Calculated properties

hexagonal gallium nitride (GaN) in P6₃mc, wurtzite phase, under uniaxial compressive stress in the [2-1-10] direction
functional: DFT (r2SCAN)
Ga-N bond length (most elongated or least shortened bond) under a compressive strain of 10%: 1.930 Å
Ga-N bond length (most elongated or least shortened bond) under a compressive strain of 12%: 1.926 Å
Ga-N bond length (most elongated or least shortened bond) under a compressive strain of 14%: 1.921 Å